Mo(110)-(2×1) with 0.5 ML of O in threefold hollow sites, surface Mo atom (bonded to O, H and 10 Mo; 1.2 Å below the adsorbate-free surface's top heavy atom; one of 5 alike) beside reacted trisilylamine (split into H6NSi3 (on Mo and O) and 3 × H (on Mo)), coverage 0.89 × 10¹⁴ cm⁻²; r2SCAN ΔSCF on r2SCAN+rVV10 geometries (remark: its lab check passed, but had no case like this; other products may be lower); Mo 3d5/2 binding energy (referenced to the Fermi level, calibrated to one measured line) 228.01 eV; Mo 3d5/2 chemical shift referenced to the substrate's own Mo 3d5/2 line 0.12 eV; Mo 3d5/2 CLS in the initial-state approximation, relative to the substrate peak 0.23 eV; relaxation contribution to the Mo 3d5/2 chemical shift with respect to the substrate peak -0.11 eV